When orthorhombic BaSc₄Ru₂Ge (Cmcm) is calculated with r2SCAN+rVV10, the magnetic moment is 0.00 Bohr magnetons per atom. When triclinic Si₁₅As₁₆P₂S₁₅ (P1) is calculated with rev-vdW-DF2, the decomposition energy ΔEd (compound minus competing phases) is 105 meV per atom. We ran r2SCAN on Ti5Re2O14 (P21/c) and found that its computed Eg is 0.61 eV. We ran HSE06 on KNaPbPt2Ir4B7N7Te12 (P3) and found that its computed smallest valence-to-conduction band separation at the same k-point is 0.38 eV. When a (10-16)-oriented surface of trigonal Zr₃Ta₈C₇ (P-3m1) is calculated with r2SCAN, the workfunction is 4.14 eV. We ran r2SCAN on KCuTiS3 (Cmcm) and found that its magnetic moment is 0.00 Bohr magnetons per atom. We ran r2SCAN on the point defect Hᵢ in trigonal Ba₁₂Pd₂₃B (P3m1) and found that its interstitial hydrogen binding energy is 0.72 eV, its volume occupied by a single inserted H atom is 0.8 Å³ and its total magnetic moment of the cell with one extra H atom relative to the pristine cell is 0.00 Bohr magnetons. When BaSiC3 (R-3m) is calculated with r2SCAN, the D_calc is 4.10 g/cm^3, the decomposition energy ΔEd (compound minus competing phases) is 15 meV per atom, the atomization energy per atom is 6.15 eV atom⁻¹ and the density of states at the Fermi level is 0.30 per eV per atom.